Computed values

compound; system; theory; remark; core-level C 1s binding energy (from the vacuum level of the adsorbate-free surface, calibrated to one measured line) [eV]
dried amorphous SiO2, with strained, exposed Si and 1.4 free OH per nm²; "C atom (in C3H8N; bonded to 3 H and N; one of 2 alike) of reacted Hf(NEtMe)4 (split into C6H16HfN2 (on O and Si) and 2 × C3H8N (on Si)), coverage 0.69 per nm²"; PBEsol ΔSCF on r2SCAN+rVV10 geometries; "its lab check passed, but had no case like this; one small patch, and a learned potential made the glass; the surface is metastable, as it has a lower form; other products may be lower"; 290.85